Computed values

| Compound | Symmetry | Method | Energy of mixing ΔE_mix (reference states: Sr₃BaHF₇ and Pb₃BaHF₇, both in space group Amm2) [meV per atom] |
|---|---|---|---|
| SrPb2BaHF7 | Amm2 | DFT-PBEsol | -14.84 |